Simulation summary

formula & space group & system & method & remark & result \\
\hline
*Ir(CH$_{2}$CHCH$_{2}$)$_{2}$ → *Ir(CH$_{2}$CHCH$_{2}$)(CH$_{2}$CHCH) + *H over Ir(211) & - & - & harmonic transition-state theory on optB88-vdW//rev-vdW-DF2 & the same calculation in rev-vdW-DF2 missed its lab check on barriers & log10 of the rate constant of the forward reaction in s⁻¹ at 200 °C 8.8; log10 of the rate constant of the forward reaction in s⁻¹ at 300 °C 9.5; log10 of the rate constant of the forward reaction in s⁻¹ at 400 °C 10.1; log10 k$_{b}$ (s⁻¹ per site, unit coverages) at 300 °C 6.4 \\
F-terminated β-Ga$_{2}$O$_{3}$(010) (11.6 F/nm²) & - & reaction Ga* + 3 F* + 2 Ga(NMe2)3(g) → Ga vacancy + 3 GaF(NMe2)2(g) at a top Ga atom (originally bonded to 3 F and 2 O), A = 1.37 nm² per surface cell & HSE06-D3(BJ)//r2SCAN+rVV10 & r2SCAN+rVV10 missed its lab check on which materials etch; the surface is metastable, as it has a lower form & overall ΔE per removed atom 3.66 eV \\
pair of neutral Cr and Sn atoms in vacuum & - & lowest state found, φ defined by V(r) = (Z_1Z_2e²/4πε_0r)φ(r) & scalar-relativistic r2SCAN & not checked against measurements & screening function Φ(R = 0.7 Å) 0.0245; screening function Φ(R = 0.8 Å) 0.0171; screening function Φ(R = 0.9 Å) 0.0125; screening function Φ(R = 1 Å) 0.00924; screening function Φ(R = 1.1 Å) 0.00678; screening function Φ(R = 1.2 Å) 0.00490 \\
the gas-phase dissociative ionization e⁻ + NsBu2 → CH3CH2CHNCH(CH3)CH2CH3 + CH3⁺ + 2 e⁻ & - & parent molecule: di-sec-butylaminyl radical & B2GP-PLYP-D3(BJ)//ωB97X-D3(BJ) & not checked against measurements & thermodynamic energy threshold E$_{thr}$ at 0 K 10.49 eV \\
HBr* + * → Br* + H* on Mo(111), with * a surface site & - & - & r2SCAN+rVV10//rev-vdW-DF2 & not checked against measurements & energy change of the surface reaction, each species adsorbed on its own -2.78 eV \\
amorphous indium gallium zinc oxide (In:Ga:Zn = 4:2:3 in atomic ratio) with interstitial oxygen & - & at a site where it rests at charge 0 as a peroxide ion, with O bonded to Zn at 1.91 Å, Zn at 2.05 Å, and O bonded to In at 2.13 Å, In at 2.28 Å, In at 2.52 Å, Fermi level at the conduction band minimum, against ½O2 & HSE06 & a learned potential made the glass; not checked against measurements, and a related check on crystals missed; one site in one model & E^f (q = 0) 0.71 eV; E^f (q = -2) 0.14 eV \\
diamond cubic Si & Fd-3m & Ni on Si's site, charge +1, spin 1/2, about C3v symmetry, nucleus: Si with 4 Si at 2.35 to 2.37 Å, 5.99 Å from the atom with the most spin, mean of 3 alike & HSE06 & sensitive to the k-mesh; the isotropic part lacks core polarization & ²⁹Si HFC A$_{xx}$ (principal value of smallest magnitude) -3.31 MHz; intermediate-magnitude principal value of the ²⁹Si hyperfine tensor -3.65 MHz; largest-magnitude principal component of A(²⁹Si) -7.95 MHz \\
gaseous NiMe2 & - & name: dimethylnickel & CCSD(T)//ωB97X-D3(BJ) & not checked against measurements; a ground state's spin is unsure & VIE 8.67 eV; vertical electron affinity (VEA) 1.41 eV; electron affinity E(optimized neutral) − E(optimized anion) 1.77 eV \\